Calculations on the (20-1) surface of monoclinic ordered CuAlSe1.5S0.5 (C2) (Se termination above Al, from the bulk band edges) with r²SCAN yield a CBM depth below vacuum of 3.7 eV.